CrIn2RbBr6 (space group P21/c) / r2SCAN+U+rVV10 / computed Eg: 1.14 eV